Calculated properties

DFT (LDA) predicts that a (110) slab of dipalladium silicide (Pd2Si) in Fm-3m (12.0 Å film) has a WF of 5.1 eV. Measurements on Pd2Si (P-62m) find a work function of 5.1 eV.
DFT-PBEsol predicts that a Tl2WBr6(101) slab in I4/m (17.6 Å film) has a WF of 4.6 eV.
SOGGA predicts that a RhCo(10-10) slab in P-3m1 (4.5 Å film) has a WF of 4.8 eV.
DFT (LDA) predicts that an InSn5(010) slab in Cmmm (7.2 Å film) has a WF of 4.2 eV.
DFT (LDA) gives the (110) surface of PtPd8As2 in C2/m (11.5 Å film) a WF of 4.9 eV.
DFT-PBEsol predicts that a SrLaAu3(110) slab in Cmcm (7.9 Å film) has a WF of 2.9 eV.
hybrid DFT (HSE06) gives a Ba3Ag2Sn2(010) slab in C2/m (9.9 Å film) a WF of 2.6 eV.
DFT-PBEsol gives the (100) surface of LaCoGeN in P4/nmm (7.6 Å film) a WF of 3.2 eV.